First-principles data

Formula & Symmetry & System & Method & Surface energy per unit area [J/m2] \\
\hline
BeCdGe2As4 & I-42m & (103) surface & r2SCAN+rVV10 & 0.92 \\